First-principles data

3C polytype of SiC (F-43m) with vanadium substituting for 6.25% of the silicon at a dopant density of 3.0×10²¹ cm⁻³, periodic array of neutral dopants, at the undoped r2SCAN lattice, site symmetry -42m, no spin-orbit coupling; HSE06 on r²SCAN geometries (remark: not checked against measurements; another form is close in energy, and other methods may prefer it); computed mean energy of the majority-spin V d level in the gap (above the valence band edge): 0.59 eV; computed bottom of the majority-spin V d level in the gap (above the valence band edge): 0.54 eV; computed top of the majority-spin V d level in the gap (above the valence band edge): 0.68 eV; filling of the majority-spin V d level in the gap: 100 %; share on V of the majority-spin V d level in the gap: 71 %